DFT results

We ran HSE06 on the (112̄0) surface plane of rhombohedral V₂CS in R3̄m, rhombohedral (4.6 Å film) (remark: doubtful: it includes the strain energy of another functional's geometry) and found that its surface energy is 1.98 J/m^2.
When a neutral Sc_Cu center in orthorhombic Sc-Ni-Cu compound Sc₃NiCu₂ in Cmmm, orthorhombic (24-atom cell, from the pure elements) is calculated with PBEsol, the energy of formation is 1.64 eV.
When a Se_S center (site 1 of 4) in monoclinic TaSn₃S₈ (tantalum tin sulfide) in P2/m, monoclinic (1 in 16) is calculated with optB88-vdW, the DOS near E_F (about ±0.4 eV) is 0.169 states/eV per atom.
We ran r2SCAN on the (100) surface of Fe3PtNi2 in Pmma (7.3 Å film) and found that its DOS near E_F (about ±0.2 eV) is 0.802 states/eV per atom, its spin polarization near the Fermi level is -63.32 % and its largest on-site spin moment is 3.280 μB.
When the (101̄0) surface plane of rhombohedral MgY₃N (magnesium yttrium nitride) in R3̄c, rhombohedral (7.9 Å film) is calculated with r2SCAN+D3(BJ), the theoretical band gap is 0.00 eV.
When the (1 0 0) surface plane of tetragonal SrPtCuAs₂ (strontium platinum copper arsenide) in P4/nmm, tetragonal (6.5 Å film) is calculated with PET-MAD-S 1.6 (machine-learned potential), the surface energy is 0.77 J/m^2.
When hexagonal Ti₂CAs in P6₃/mmc, hexagonal is calculated with r2SCAN, the formation energy is -1.05 eV/atom.
When a Li_Cu center in B11 TiCu (25% Li) is calculated with r2SCAN, the lattice parameter a is 3.087 Å, the c lattice constant is 6.006 Å, the average distance from the dopant site to its 9 nearest neighbors is 2.617 Å and the change in average atomic volume is 1.448 %.
We ran PBEsol on MnAsSe in P21/c and found that its shortest nearest-neighbor distance is 2.320 Å.
When an In_Mg center in tetragonal CaMgP (calcium magnesium phosphide) in I4/mmm, tetragonal (1 in 10) is calculated with r2SCAN+SOC (remark: doubtful: it includes the strain energy of another functional's geometry), the energy of substitution is 0.70 eV.
We ran PET-OMat-S (machine-learned potential) on an Ag_Ru center in L12 NbRu₃ (1 in 24) and found that its energy of substitution is 0.83 eV.
When the (1 1 0) surface plane of tetragonal Ta-Ni compound Ta₃Ni₂ in I4/mmm, tetragonal (4.5 Å film) is calculated with LDA (remark: doubtful: it includes the strain energy of another functional's geometry), the surface energy is 2.61 J/m^2.
We ran PBEsol on a Si_Ga center in trigonal ordered CuIn₀.₅Ga₀.₅O₂ in P3̄m1, trigonal (1 in 4) and found that its theoretical largest spacing between adjacent energy levels near the Fermi level is 0.267 eV and its theoretical HOMO-LUMO gap is 0.000 eV.
When a sheet of NbW2S4Te2 in Cm (2 layers) is calculated with HSEsol, the workfunction is 5.64 eV.
When a neutral C interstitial in Si2C in P2/m (24-atom cell, Si-rich) is calculated with PBEsol, the energy of formation is 1.49 eV.
When tetragonal Ta-Ru-Al compound TaRu₃Al₂ in P4/mmm, tetragonal is calculated with PET-MAD-S 1.6 (machine-learned potential) (remark: without LO-TO splitting), the highest optical phonon frequency at Γ is 402 cm-1.